DFT results

HSE06 gives a Fe_Ga-Cl_O pair in β-Ga₂O₃ (space group C2/m) (lowest-energy structure taken separately for each charge) (remark: the supercell may bias an open shell's anisotropy; not checked against measurements) a change in formation energy at a hydrostatic volume change of -1.5% (charge 0) of 234 meV, a change in formation energy at a hydrostatic volume change of +1.5% (charge 0) of -229 meV, a change in formation energy at -2% biaxial strain in the (001) plane (charge 0) of 374 meV, a change in formation energy at +2% biaxial strain in the (001) plane (charge 0) of -358 meV, a change in formation energy at -1% strain under uniaxial stress along [100] (charge 0) of 30 meV and a change in formation energy at +1% strain under uniaxial stress along [100] (charge 0) of -29 meV.
RPBE//rev-vdW-DF2 gives Zn(C₂H₅)* + WOF₄* → Zn(C₂H₅)F* + WOF₃* on W(110) (remark: a lower path, on which other bonds change too, may exist; only an estimate, as no saddle converged) an activation barrier from the separately adsorbed reactants of 1.20 eV.
HSE06 gives a Niᵢ center in B-Nb₂O₅ (space group C2/c) (using elemental reference phases for the atomic chemical potentials) (remark: a lower state may be missing; a hybrid suits this metal reservoir poorly; not checked against measurements) a formation energy with Fermi level in mid gap of -2.48 eV, a most stable charge with Fermi level in mid gap of 2 e, a formation energy with Fermi level at valence band top (charge +4) of -8.42 eV, a formation energy with Fermi level at valence band top (charge +3) of -7.61 eV, a formation energy with Fermi level at valence band top (charge +2) of -6.56 eV and a formation energy with Fermi level at valence band top (charge +1) of -2.69 eV.
r2SCAN-D4/SMD//B3LYP-D4 gives Sn–O bond cleavage in Sn(OH)₂F-OSn(OH)₃ (a cluster model of SnO₂) by OH⁻ in aqueous solution (1 M etchant, +3 explicit H2O, hydrolytic cleavage) (remark: this method missed its lab check; includes the metal's uptake of water; the metal may hold too few waters; forms with a further bridge, which can be much lower, were left out) a Gibbs energy of the reactant complex relative to the separated reactants (25 °C) of -184.4 kJ/mol and a Gibbs energy of the transition state relative to the separated reactants (Sn-O breaks, 25 °C) of -136.4 kJ/mol.
r2SCAN+rVV10//rev-vdW-DF2 predicts that the Al(C₂H₅)₃Cl* + NiCl* → Al(C₂H₅)₂Cl* + Ni(C₂H₅)Cl* step on the (100) surface of NiAl with Al termination (remark: this method puts whole depositions too far uphill) has a reaction energy (each species adsorbed separately) of -0.88 eV.
r2SCAN+rVV10 predicts that a Zr atom (bonded to 4 N, and to 3 N of the surface) of intact adsorbed Zr(NEtMe)4 on bare β-Si₃N₄ (0001) surface (coverage 0.67 × 10¹⁴ cm⁻²) (remark: the surface is metastable, as it has a lower form; partly dissociated, with a bond stretched by over 18%) has a shortest bond length Zr-N of 2.13 Å, a longest bond length Zr-N of 2.52 Å, a shortest bond length Zr-N (to the surface) of 2.34 Å, a longest bond length Zr-N (to the surface) of 2.42 Å and a height above the adsorbate-free surface's top heavy atom of 1.1 Å.
r²SCAN gives a Si_Y-N_O pair in cubic Y₂O₃ (defect charge +1, C1 point symmetry) a mean distance from Si to 3 O neighbours (for the defect's Si) of 1.689 Å, a bond length N-Si (at the defect) of 1.778 Å and a net spin moment of 1 μB.
harmonic transition-state theory on optB88-vdW//rev-vdW-DF2 gives the reaction Al(N(CH3)2)I2* → Al(N(CH3)2)I* + I* on Al/Cu-terminated θ-CuAl2(101) (remark: the same calculation in rev-vdW-DF2 missed its lab check on barriers) a log10 of the forward rate constant in s⁻¹ (200 °C) of 10.8, a log10 of the forward rate constant in s⁻¹ (300 °C) of 11.2, a log10 of the forward rate constant in s⁻¹ (400 °C) of 11.4, a log10 of the backward rate constant in s⁻¹ (300 °C, per site at unit coverages) of 11.7 and a log10 of the reaction probability per collision from the gas (300 °C) of 0.0.
r2SCAN+rVV10//rev-vdW-DF2 gives HCl on the Ni/Si-terminated (111) surface of NiSi at an initial H coverage of 2.6 atoms nm⁻² (slab area 1.16 × 10⁻¹⁴ cm² per cell) (remark: the same calculation in rev-vdW-DF2 missed its lab check on clean surfaces) an adsorption energy (negative if bound) of -0.24 eV and a change in adsorption energy from the clean surface (positive if weaker) of 0.06 eV.
rev-vdW-DF2 with HSE06 band edges predicts that Er on Ca's site in CaF2 (space group Fm-3m) (with the pure elements as reservoirs) (remark: the guest's 4f shell is frozen; not checked against measurements) has a formation energy with Fermi level in mid gap of -1.36 eV and a most stable charge with Fermi level in mid gap of 1 e.
LAK on r2SCAN geometries gives an O atom (bonded to 3 In and 1 Ga; 3.08 Å from the defect) at interstitial H (charge -1; as a hydroxyl; nearest metals Ga at 2.3 Å, In at 2.3 Å, In at 2.6 Å, In at 2.9 Å and Ga at 2.9 Å) in amorphous In-Ga-Zn oxide (In:Ga:Zn = 3:2:1) (remark: such values missed their lab check; a learned potential made the glass; it may ionize in a larger cell; metals trap two of the electrons, and in HSE06 such forms are almost never as stable as charge +1) a quadrupole coupling C_Q of ¹⁷O of 2.74 MHz.
ωB97M-V//ωB97X-D3(BJ) predicts that the gas-phase dissociative electron attachment e⁻ + ScCp2H → ScCpH + Cp⁻ (remark: not checked against measurements) has a thermochemical threshold energy at 0 K of 2.57 eV.